Simulation summary

Cs2BaSn2Te4 (C2/m) by PBEsol -> electron band mass 0.24 m_0
Cu2CdGeSe2Te2 (Fmm2), uniaxial strain ∥ [100]: -0.8% by r2SCAN -> longest Te–neighbour distance in the first coordination sphere 2.809 Å, average Poisson strain 0.264 %